First-principles data

* K1 Lu1 O2 [P6$_3$/mmc, hexagonal]: MACE-MPA-0 (machine-learned potential) bulk modulus B$_0$ 86 GPa
* Ir1 Si2 Ti2 [P4/mbm, tetragonal]: HSE06 bulk modulus B$_0$ 204 GPa
* CrZn6Ga6 [C2/m]: MACE-MPA-0 (machine-learned potential) bulk modulus B$_0$ 62 GPa
* Ge1 S1 Se5 Sn2 [P3m1, trigonal]: LDA bulk modulus B$_0$ 39 GPa
* Cu1 Se2 Sr1 [P4/mmm, tetragonal]: PBEsol bulk modulus B$_0$ 53 GPa
* La1 Mg1 N1 O1 [Pca2$_1$, orthorhombic]: SevenNet-0 (machine-learned potential) bulk modulus B$_0$ 79 GPa
* Al3 Cu2 Ru1 [P$\bar{3}$m1, trigonal]: r2SCAN bulk modulus B$_0$ 162 GPa
* CdCoAl4O8 [F-43m]: PBEsol bulk modulus B$_0$ 195 GPa
* In4GeP2Te [I-42m]: PET-OMAD-S+D3(BJ) (machine-learned potential) bulk modulus B$_0$ 55 GPa
* Ag3 Co5 Sn4 Zr4 [P$\bar{4}$3m, cubic]: PET-OMat-S (machine-learned potential) bulk modulus B$_0$ 130 GPa
* Cs2 F6 Sn1 [Fm$\bar{3}$m, cubic]: PBEsol bulk modulus B$_0$ 14 GPa
* Ag1 Ni1 Sn8 [C222, orthorhombic]: PET-OMat-S (machine-learned potential) bulk modulus B$_0$ 45 GPa
* TaW2Mo5 [P42/mmc]: PET-OMat-S (machine-learned potential) bulk modulus B$_0$ 256 GPa
* Ag1 Al1 Cu1 In1 Te4 [I$\bar{4}$, tetragonal]: r2SCAN bulk modulus B$_0$ 49 GPa
* Cs2 F6 Ru1 [P$\bar{3}$m1, trigonal]: BLYP bulk modulus B$_0$ 21 GPa
* Cd1 Hg3 Te7 Zn3 [R3m, rhombohedral]: Stillinger-Weber (force field) bulk modulus B$_0$ 48 GPa